DFT results

| Compound | Symmetry | System | Functional | Result |
|---|---|---|---|---|
| Al3RhRu3Ti | P4mm, no. 99 | molybdenum on the titanium site, sublattice concentration 1/4 | r²SCAN | cell length a 3.023 Å; lattice constant c 11.95 Å; average bond length at the dopant site (14 nearest neighbors) 2.800 Å; relative change in mean atomic volume 0.418 % |
| Cl6KLaNa2 | R3, no. 146 | magnesium on the sodium site (site 1 of 2), sublattice concentration 1/6 | r²SCAN | cell length a 7.223 Å; lattice constant c 19.07 Å; average bond length at the dopant site (6 nearest neighbors) 2.531 Å; relative change in mean atomic volume -2.324 % |